{"formula": "substitutionally Br-doped w-CdSe (P6₃mc), Br_Se at 2.78% site fraction of the Se sublattice, 4.9×10²⁰ cm⁻³", "case": "neutral dopants in a periodic supercell, lattice constants fixed at the undoped r2SCAN+rVV10 values, without SOC", "xc": "TASK on r2SCAN geometries", "remark": "not checked against measurements", "Fermi level above the conduction band edge [eV]": 0.945}
{"formula": "InAlP₂ (P-4m2) with 3.12% Se substitution for P (6.8×10²⁰ cm⁻³)", "case": "atomically ordered alloy, neutral dopants on a regular lattice, r2SCAN cell of the dopant-free crystal, SOC off", "xc": "DFT (r2SCAN)", "remark": "not checked against measurements; the sampled k-points may miss some valleys", "Fermi level above the conduction band edge (undoped host with as many electrons in jellium) [eV]": 0.267}
{"formula": "Sn-doped InN (P63mc, 2.78% of In sites substituted, 8.9×10²⁰ cm⁻³)", "case": "periodic neutral impurities, r2SCAN lattice of the undoped host, spin-orbit coupling neglected", "xc": "HSE06 on r2SCAN geometries", "remark": "not checked against measurements", "Fermi level above the conduction band edge (undoped host with as many electrons in jellium) [eV]": 1.596}
{"formula": "Bi-doped ZnO (P63mc, 2.78% of Zn sites substituted, 1.2×10²¹ cm⁻³)", "case": "periodic neutral impurities, r2SCAN lattice of the undoped host, spin-orbit coupling neglected", "xc": "HSE06 on r2SCAN geometries", "remark": "not checked against measurements", "Fermi level above the conduction band edge [eV]": 0.924}
{"formula": "Ge-doped InSb (F-43m, 4.5×10²⁰ cm⁻³, 3.12% of In sites substituted)", "case": "neutral dopants in a periodic supercell, lattice constants fixed at the undoped r2SCAN+rVV10 values, without SOC", "xc": "LAK on r2SCAN geometries", "remark": "not checked against measurements", "Fermi level above the conduction band edge (undoped host with as many electrons in rigid bands) [eV]": 0.861, "density of states at the Fermi level (undoped host with as many electrons in rigid bands) [per eV per cm³]": 2.7e+21}
{"formula": "In2O3 (Ia-3) with P on 6.25% of the In sites (1.9×10²¹ cm⁻³)", "case": "periodic array of neutral dopants, site beside 6 O, at the undoped r2SCAN lattice, site symmetry 2, no spin-orbit coupling", "xc": "LAK on r2SCAN geometries", "remark": "not checked against measurements; the host is distorted throughout the cell; the Fermi level is uncertain", "Fermi level above the conduction band edge [eV]": 2.162}
{"formula": "InAlP₂ (P-4m2) with 3.12% Te substitution for P (6.8×10²⁰ cm⁻³)", "case": "atomically ordered alloy, neutral dopants on a regular lattice, r2SCAN cell of the dopant-free crystal, SOC off", "xc": "HSE06 on r2SCAN geometries", "remark": "not checked against measurements; the sampled k-points may miss some valleys", "Fermi level above the conduction band edge (undoped host with as many electrons in jellium) [eV]": 0.309}
{"formula": "Si-doped GaP (F-43m, 3.9×10²⁰ cm⁻³, 1.56% of Ga sites substituted)", "case": "periodic neutral impurities, r2SCAN lattice of the undoped host, spin-orbit coupling neglected", "xc": "DFT (r2SCAN)", "remark": "not checked against measurements", "Fermi level above the conduction band edge (undoped host with as many electrons in rigid bands) [eV]": 0.141, "density of states at the Fermi level (undoped host with as many electrons in rigid bands) [per eV per cm³]": 4.3e+21}
{"formula": "BAs (F-43m) with Se on 1.56% of the As sites (5.7×10²⁰ cm⁻³)", "case": "periodic array of neutral dopants, at the undoped r2SCAN lattice, no spin-orbit coupling", "xc": "DFT (r2SCAN)", "remark": "not checked against measurements", "Fermi level above the conduction band edge [eV]": 0.178}
{"formula": "Te-doped BP (F-43m, 6.7×10²⁰ cm⁻³, 1.56% of P sites substituted)", "case": "periodic neutral impurities, r2SCAN lattice of the undoped host, spin-orbit coupling neglected", "xc": "LAK on r2SCAN geometries", "remark": "not checked against measurements", "Fermi level above the conduction band edge [eV]": 0.187}
{"formula": "crystalline InGaZnO₄ (R3m) at a substitutional B doping level of 3.1×10²¹/cm³ (Zn-site fraction 25%)", "case": "crystal with separate Ga and Zn layers, neutral dopants in a periodic supercell, undoped r2SCAN lattice parameters, Cs site symmetry, without SOC", "xc": "TASK on r2SCAN geometries", "remark": "not checked against measurements; the host is distorted throughout the cell; another form is close in energy, and other methods may prefer it", "Fermi level above the conduction band edge (undoped host with as many electrons in jellium) [eV]": 1.933}
{"formula": "P-substituted SnO₂ (P42/mnm, 2.08% of the Sn sublattice, dopant concentration 5.7×10²⁰ cm⁻³)", "case": "periodic neutral impurities, r2SCAN lattice of the undoped host, spin-orbit coupling neglected", "xc": "TASK on r2SCAN geometries", "remark": "not checked against measurements", "Fermi level above the conduction band edge (undoped host with as many electrons in rigid bands) [eV]": 0.827, "density of states at the Fermi level (undoped host with as many electrons in rigid bands) [per eV per cm³]": 1.2e+21}
{"formula": "Br-doped ZnTe (F-43m, 2.8×10²⁰ cm⁻³, 1.56% of Te sites substituted)", "case": "neutral dopants in a periodic supercell, lattice constants fixed at the undoped r2SCAN+rVV10 values, without SOC", "xc": "LAK on r2SCAN geometries", "remark": "not checked against measurements; the Fermi level is uncertain; the sampled k-points may miss some valleys", "Fermi level above the conduction band edge [eV]": 0.530}
{"formula": "InGaZnO4 (R3m) with P on 11.1% of the Ga sites (1.4×10²¹ cm⁻³)", "case": "crystal with Ga and Zn in separate layers, periodic array of neutral dopants, at the undoped r2SCAN lattice, site symmetry m, no spin-orbit coupling", "xc": "HSE06 on r2SCAN geometries", "remark": "not checked against measurements; another form is close in energy, and other methods may prefer it", "Fermi level above the conduction band edge [eV]": 1.983}
{"formula": "substitutionally Ga-doped w-CdS (P6₃mc), Ga_Cd at 1.39% site fraction of the Cd sublattice, 2.8×10²⁰ cm⁻³", "case": "neutral dopants in a periodic supercell, lattice constants fixed at the undoped r2SCAN+rVV10 values, without SOC", "xc": "DFT (r2SCAN)", "remark": "not checked against measurements", "Fermi level above the conduction band edge [eV]": 0.673}
{"formula": "Br-doped wurtzite CdSe (P6₃mc) with 6.25% of the Se sites replaced by Br (1.1×10²¹ cm⁻³)", "case": "neutral dopants in a periodic supercell, lattice constants fixed at the undoped r2SCAN+rVV10 values, without SOC", "xc": "DFT (r2SCAN)", "remark": "not checked against measurements", "Fermi level above the conduction band edge [eV]": 1.456}
{"formula": "Zn2SnO4 (P4122) with W on 12.5% of the Zn sites (3.1×10²¹ cm⁻³)", "case": "periodic array of neutral dopants, site beside 6 O, at the undoped r2SCAN lattice, site symmetry 2, no spin-orbit coupling", "xc": "HSE06 on r2SCAN geometries", "remark": "not checked against measurements", "Fermi level above the conduction band edge (undoped host with as many electrons in rigid bands) [eV]": 1.938, "density of states at the Fermi level (undoped host with as many electrons in rigid bands) [per eV per cm³]": 3.4e+21}
{"formula": "heavily tellurium-doped AlP (F-43m, 1.5×10²¹ dopant atoms/cm³ on 6.25% of the phosphorus sites)", "case": "periodic neutral impurities, r2SCAN lattice of the undoped host, spin-orbit coupling neglected", "xc": "DFT (r2SCAN)", "remark": "not checked against measurements", "Fermi level above the conduction band edge (undoped host with as many electrons in rigid bands) [eV]": 0.517, "density of states at the Fermi level (undoped host with as many electrons in rigid bands) [per eV per cm³]": 5.4e+21}
{"formula": "Ga-doped MgZnO₂ (Pmc2₁), 12.5% Ga_Mg, 2.6×10²¹ cm⁻³", "case": "atomically ordered alloy, neutral dopants on a regular lattice, r2SCAN cell of the dopant-free crystal, SOC off", "xc": "HSE06 on r2SCAN geometries", "remark": "not checked against measurements", "Fermi level above the conduction band edge [eV]": 1.674}
{"formula": "Si₃Ge in the P-4m2 structure with 0.521% substitution of Si by P (dopant density 1.9×10²⁰ cm⁻³)", "case": "ordered alloy, supercell with periodic neutral dopants, site neighbouring 4 Si, lattice constants from r2SCAN for the undoped host, -42m site, no spin-orbit", "xc": "LAK on r2SCAN geometries", "remark": "not checked against measurements; another form is close in energy, and other methods may prefer it", "Fermi level above the conduction band edge (undoped host with as many electrons in rigid bands) [eV]": 0.202, "density of states at the Fermi level (undoped host with as many electrons in rigid bands) [per eV per cm³]": 2.4e+21}
{"formula": "CdTe (F-43m) with I on 3.12% of the Te sites (4.5×10²⁰ cm⁻³)", "case": "periodic array of neutral dopants, at the undoped r2SCAN+rVV10 lattice, no spin-orbit coupling", "xc": "DFT (r2SCAN)", "remark": "not checked against measurements; the sampled k-points may miss some valleys", "Fermi level above the conduction band edge (undoped host with as many electrons in jellium) [eV]": 1.006}
{"formula": "Bi-doped Si₃Ge (P-4m2, 3.12% of Ge sites substituted, 3.8×10²⁰ cm⁻³)", "case": "atomically ordered alloy, neutral dopants on a regular lattice, r2SCAN cell of the dopant-free crystal, SOC off", "xc": "TASK on r2SCAN geometries", "remark": "not checked against measurements", "Fermi level above the conduction band edge (undoped host with as many electrons in rigid bands) [eV]": 0.347, "density of states at the Fermi level (undoped host with as many electrons in rigid bands) [per eV per cm³]": 2.8e+21}
{"formula": "GaN (P63mc) with Hf on 2.78% of the Ga sites (1.2×10²¹ cm⁻³)", "case": "periodic array of neutral dopants, at the undoped r2SCAN lattice, no spin-orbit coupling", "xc": "TASK on r2SCAN geometries", "remark": "not checked against measurements", "Fermi level above the conduction band edge [eV]": 1.301}
{"formula": "Zr-doped GaN (P63mc, 6.25% of Ga sites substituted, 2.7×10²¹ cm⁻³)", "case": "periodic neutral impurities, r2SCAN lattice of the undoped host, spin-orbit coupling neglected", "xc": "LAK on r2SCAN geometries", "remark": "not checked against measurements; dopant states pin the Fermi level, so the carrier count is an estimate", "Fermi level above the conduction band edge (undoped host with as many electrons in rigid bands) [eV]": 1.510, "density of states at the Fermi level (undoped host with as many electrons in rigid bands) [per eV per cm³]": 2.5e+21}
{"formula": "wurtzite CdS (P63mc) with Ga on 2.78% of the Cd sites (5.5×10²⁰ cm⁻³)", "case": "periodic array of neutral dopants, at the undoped r2SCAN+rVV10 lattice, no spin-orbit coupling", "xc": "HSE06 on r2SCAN geometries", "remark": "not checked against measurements", "Fermi level above the conduction band edge (undoped host with as many electrons in rigid bands) [eV]": 0.954, "density of states at the Fermi level (undoped host with as many electrons in rigid bands) [per eV per cm³]": 1.2e+21}
{"formula": "SnO₂:I (P42/mnm, 2.08% of the O sublattice, [I] = 1.1×10²¹ cm⁻³)", "case": "dopants neutral and periodically arranged, cell fixed at undoped r2SCAN, Wyckoff site symmetry m, no SOC", "xc": "HSE06 on r2SCAN geometries", "remark": "not checked against measurements; another form is close in energy, and other methods may prefer it", "Fermi level above the conduction band edge (undoped host with as many electrons in jellium) [eV]": 1.356}
{"formula": "SrTiO₃ in the cubic Pm-3m structure with 12.5% of the Sr atoms replaced by La (2.1×10²¹ cm⁻³)", "case": "periodic neutral impurities, r2SCAN lattice of the undoped host, spin-orbit coupling neglected", "xc": "TASK on r2SCAN geometries", "remark": "not checked against measurements; forms that distort the whole host were lower", "Fermi level above the conduction band edge [eV]": 0.201}
{"formula": "In-doped MgZnO₂ (Pmc2₁), 6.25% In_Mg, 1.3×10²¹ cm⁻³", "case": "atomically ordered alloy, neutral dopants on a regular lattice, r2SCAN cell of the dopant-free crystal, SOC off", "xc": "DFT (r2SCAN)", "remark": "not checked against measurements; the Fermi level is uncertain", "Fermi level above the conduction band edge [eV]": 0.976}
{"formula": "crystalline InGaZnO₄ (R3m) at a substitutional P doping level of 1.4×10²¹/cm³ (Zn-site fraction 11.1%)", "case": "crystal with separate Ga and Zn layers, neutral dopants in a periodic supercell, undoped r2SCAN lattice parameters, Cs site symmetry, without SOC", "xc": "DFT (r2SCAN)", "remark": "not checked against measurements; the host is distorted throughout the cell; another form is close in energy, and other methods may prefer it", "Fermi level above the conduction band edge [eV]": 0.964}
{"formula": "BN in the cubic F-43m structure with 3.12% of the B atoms replaced by Ge (2.7×10²¹ cm⁻³)", "case": "periodic neutral impurities, r2SCAN lattice of the undoped host, spin-orbit coupling neglected", "xc": "DFT (r2SCAN)", "remark": "not checked against measurements", "Fermi level above the conduction band edge (undoped host with as many electrons in rigid bands) [eV]": 0.741, "density of states at the Fermi level (undoped host with as many electrons in rigid bands) [per eV per cm³]": 5.8e+21}
{"formula": "In₂O₃ (Ia-3) doped with niobium to 9.5×10²⁰ cm⁻³ (3.12% of the indium sites)", "case": "ordered array of neutral impurities, 6 nearest-neighbor O, pure host's r2SCAN lattice, local symmetry 2, spin-orbit coupling neglected", "xc": "HSE06 on r2SCAN geometries", "remark": "not checked against measurements; another form is close in energy, and other methods may prefer it", "Fermi level above the conduction band edge [eV]": 1.639}
{"formula": "crystalline InGaZnO₄ (R3m) containing 4.9×10²⁰ cm⁻³ of substitutional Ta on 4% of the Ga positions", "case": "crystalline, Ga and Zn in distinct layers, ordered neutral dopants, lattice constants fixed at pristine r2SCAN values, SOC neglected", "xc": "DFT (r2SCAN)", "remark": "not checked against measurements", "Fermi level above the conduction band edge [eV]": 1.116}